{"compound": "a Si vacancy with added H near the interface of SiO2 on the polar faces of 4H-SiC", "system": "3.2 Å into the 4H-SiC from interface 1, the Si face, (0001), of 4H-SiC against SiO2", "method": "DFT-HSE06", "remark": "one site in one model; not checked against measurements", "binding energy (positive if bound) relative to interstitial H 7.0 Å into the 4H-SiC (Fermi level at the CBM of 4H-SiC) [eV]": 3.18}